First-principles data

Compound & Space group & Method & Result \\
\hline
Sn$_2$Hf$_6$As & P$\bar{6}$2m, No. 189 & r2SCAN & L* 81; a* (CIELAB colour) -7; CIE 1976 b* coordinate 13; chroma C* 15 \\
Mg2Pd4InSb & R-3m & r2SCAN & V/N 16.8 A^3/atom \\